Computed values

When Ce6Si4S17 (P-1) is calculated with DFT (r2SCAN), the splitting between the top valence band and the next same-spin band is 0.00 eV and the energy separation between the spin-up and spin-down valence-band maxima is 0.17 eV.
We ran DFT (r2SCAN) on OsGaLi4O6 (C2) and found that its distance to the convex hull is 11 meV/atom, its cohesive energy of the solid is 4.79 eV per atom, its mass per unit volume is 5.94 g/cc and its E_form (SOC) is -1.934 eV per atom.
When ScRhIrZn (F-43m) is calculated with DFT (r2SCAN), the interband contribution to ε2 at 0.5 eV is 51, the interband contribution to ε2 at 0.75 eV is 18, the interband contribution to ε2 at 1 eV is 13, the interband contribution to ε2 at 1.25 eV is 18, the interband contribution to ε2 at 1.5 eV is 24 and the interband contribution to ε2 at 2 eV is 16.
When Mo2VTa (P4/mmm) is calculated with DFT (r2SCAN), the interband contribution to ε2 at 0.5 eV is 52, the interband contribution to ε2 at 0.75 eV is 35, the interband contribution to ε2 at 1 eV is 29, the interband contribution to ε2 at 1.25 eV is 27, the interband contribution to ε2 at 1.5 eV is 27 and the interband contribution to ε2 at 2 eV is 22.
When Cm5Ru2O12 (C2/m) is calculated with DFT (r2SCAN), the per-atom curium 6d orbital population (occupied states) is 1.2, the centroid of the occupied Cm 6d PDOS (VBM set to zero) is -3.56 eV, the per-atom curium 5f orbital population (occupied states) is 7.1, the centroid of the occupied Cm 5f PDOS (VBM set to zero) is -1.25 eV, the Ru 4d electron count per atom (filled states) is 5.8 and the centroid of the occupied Ru 4d PDOS (E_VBM = 0) is -4.00 eV.
When AlTlTe2 (C2/m) is calculated with hybrid DFT (HSE06), the computed minimum vertical gap between the valence and conduction bands is 1.44 eV, the computed band gap with SOC is 1.05 eV and the computed minimum direct band gap with spin-orbit coupling is 1.22 eV.
We ran r²SCAN+rVV10 on GeHF5 (Cc) and found that its conduction-band effective mass is 0.81 m₀.
We ran r²SCAN+rVV10 on ThRb2S3 (C2/m) and found that its distance to the convex hull is 0.0 meV/atom, its cohesive energy of the solid is 4.83 eV per atom, its mass per unit volume is 4.47 g/cc and its E_form (SOC) is -1.954 eV per atom.